Simulation summary

r2SCAN predicts that CMgN2 (R-3m) (+0.5% uniaxial strain along [0001]) has an energy relative to the unstrained cell of 0.287 meV/atom and a uniaxial stress, positive in tension of 1.880 GPa.

vdW-DF2 predicts that trigonal Se (P3121) (-1.5% biaxial strain in the (10-10) plane) has an energy relative to the unstrained cell of 1.843 meV/atom and a mean in-plane stress, positive in tension of -0.615 GPa.

r2SCAN gives Ge3Si11 (R3m) (+1.6% uniaxial strain along [1-100]) an energy relative to the unstrained cell of 2.727 meV/atom and a uniaxial stress, positive in tension of 2.642 GPa.

PET-OMat-S (machine-learned potential) gives CSi3 (P-4m2) (+1.6% biaxial strain in the (001) plane) an energy relative to the unstrained cell of 3.974 meV/atom and a mean in-plane stress, positive in tension of 2.696 GPa.

vdW-DF3-opt1 predicts that ZnIn2Se4 (P-42m) (+2% biaxial strain in the (001) plane, other dimensions held) has an energy relative to the unstrained cell of 4.861 meV/atom and a mean in-plane stress, positive in tension of 1.603 GPa.

SevenNet-0 (machine-learned potential) gives BaSrCa2Sb2O (I4mm) (-3.6% biaxial strain in the (001) plane, other dimensions held) an energy relative to the unstrained cell of 24.58 meV/atom and a mean in-plane stress, positive in tension of -4.025 GPa.

r2SCAN predicts that HfO4Zr (Pc) (-1% biaxial strain in the (001) plane) has an energy relative to the unstrained cell of 3.078 meV/atom and a mean in-plane stress, positive in tension of -4.384 GPa.

CHGNet 0.3.0 (machine-learned potential) predicts that Au3Cu3Hf3Ti2Zr (Cmm2) (+2.4% uniaxial strain along [001], other dimensions held) has an energy relative to the unstrained cell of 4.939 meV/atom and a uniaxial stress, positive in tension of 3.629 GPa.

LDA gives Bi2GeSeTe3 (R3m) (+3.6% biaxial strain in the (11-20) plane, other dimensions held) an energy relative to the unstrained cell of 21.06 meV/atom and a mean in-plane stress, positive in tension of 2.791 GPa.

PBEsol predicts that AlB2N3 (P63mc) (-1.5% biaxial strain in the (0001) plane, other dimensions held) has an energy relative to the unstrained cell of 7.986 meV/atom and a mean in-plane stress, positive in tension of -11.52 GPa.

PET-OMat-S (machine-learned potential) predicts that Cr7Ge (Pm-3) (-0.5% biaxial strain in the (001) plane) has an energy relative to the unstrained cell of 0.839 meV/atom and a mean in-plane stress, positive in tension of -2.250 GPa.

SevenNet-l3i5+D3(BJ) (machine-learned potential) gives BrCs2I3Pb (Immm) (+0.8% biaxial strain in the (001) plane) an energy relative to the unstrained cell of 0.689 meV/atom and a mean in-plane stress, positive in tension of 0.269 GPa.

PBEsol+D3 gives CaClI (C2/m) (+1.5% uniaxial strain along [001]) an energy relative to the unstrained cell of 0.591 meV/atom and a uniaxial stress, positive in tension of 0.399 GPa.

MACE-MPA-0 (machine-learned potential) gives CaNb2O6 (C2/m) (+1% biaxial strain in the (001) plane, other dimensions held) an energy relative to the unstrained cell of 2.243 meV/atom and a mean in-plane stress, positive in tension of 2.460 GPa.

PBEsol gives AtCl2Li3 (Imm2) (+2.4% biaxial strain in the (001) plane) an energy relative to the unstrained cell of 0.677 meV/atom and a mean in-plane stress, positive in tension of 0.159 GPa.

optB86b-vdW gives As2Nb (C2/m) (+0.5% biaxial strain in the (001) plane) an energy relative to the unstrained cell of 0.782 meV/atom and a mean in-plane stress, positive in tension of 1.420 GPa.

LDA predicts that ZnS (P3m1) (-1% biaxial strain in the (10-10) plane) has an energy relative to the unstrained cell of 1.765 meV/atom and a mean in-plane stress, positive in tension of -1.524 GPa.

HSE06 predicts that L21 AlCo2Mn (+1.6% biaxial strain in the (001) plane, other dimensions held) (remark: doubtful) has an energy relative to the unstrained cell of 3.058 meV/atom and a mean in-plane stress, positive in tension of 3.069 GPa.

PET-MAD-S 1.6 (machine-learned potential) predicts that Ti3Pt4 (I4/mmm) (+1.6% uniaxial strain along [100]) has an energy relative to the unstrained cell of 0.328 meV/atom and a uniaxial stress, positive in tension of 0.430 GPa.

HSE06 gives NiRu2Y3 (P4/mmm) (-1% biaxial strain in the (110) plane) an energy relative to the unstrained cell of 2.422 meV/atom and a mean in-plane stress, positive in tension of -2.028 GPa.

r2SCAN gives GeSi3 (Pmmn) (+3% biaxial strain in the (001) plane, other dimensions held) an energy relative to the unstrained cell of 23.16 meV/atom and a mean in-plane stress, positive in tension of 5.695 GPa.

r²SCAN+D3(BJ)-ATM predicts that Br4K2NaRb (P2/m) (-1.5% biaxial strain in the (001) plane) has an energy relative to the unstrained cell of 1.149 meV/atom and a mean in-plane stress, positive in tension of -0.362 GPa.

r2SCAN predicts that Ba2HfS2Se2 (I4/mmm) (-1.2% biaxial strain in the (001) plane) has an energy relative to the unstrained cell of 3.876 meV/atom and a mean in-plane stress, positive in tension of -1.841 GPa.

PET-OMAD-S (machine-learned potential) predicts that Ir2RhV (P4/mmm) (+2% biaxial strain in the (110) plane) has an energy relative to the unstrained cell of 21.54 meV/atom and a mean in-plane stress, positive in tension of 12.39 GPa.

PET-OMat-S (machine-learned potential) gives Mg2Se3Sn2Te (Cm) (-1% biaxial strain in the (100) plane) an energy relative to the unstrained cell of 0.995 meV/atom and a mean in-plane stress, positive in tension of -0.604 GPa.

OFR2 gives Al6As5P (C222) (+0.75% biaxial strain in the (001) plane) an energy relative to the unstrained cell of 0.816 meV/atom and a mean in-plane stress, positive in tension of 0.855 GPa.

PBEsol predicts that Cd3Mg2S4Se (Imm2) (+1.5% biaxial strain in the (001) plane) has an energy relative to the unstrained cell of 1.527 meV/atom and a mean in-plane stress, positive in tension of 0.658 GPa.

PET-OMat-S (machine-learned potential) gives cubic S2Ti (Fd-3m) (+2.25% shear strain between [110] and [001]) an energy relative to the unstrained cell of 1.016 meV/atom and a shear stress of 0.738 GPa.

MACE-MPA-0 (machine-learned potential) predicts that AlCuSe2 (P42/m) (+2.25% biaxial strain in the (001) plane) has an energy relative to the unstrained cell of 1.392 meV/atom and a mean in-plane stress, positive in tension of 0.322 GPa.

PET-MAD-S 1.6 (machine-learned potential) gives AlF6Sr (Fm-3m) (+3.6% biaxial strain in the (001) plane) an energy relative to the unstrained cell of 18.63 meV/atom and a mean in-plane stress, positive in tension of 4.050 GPa.

PBEsol gives GaMg2N4P (Pmn21) (-1.6% biaxial strain in the (001) plane) an energy relative to the unstrained cell of 6.349 meV/atom and a mean in-plane stress, positive in tension of -5.926 GPa.

EAM (force field) predicts that Ti2W (I4/mmm) (-3% biaxial strain in the (001) plane) (remark: doubtful: it relaxed to a cell whose proportions differ from the given one's by over 8%) has an energy relative to the unstrained cell of 3.352 meV/atom and a mean in-plane stress, positive in tension of 2.463 GPa.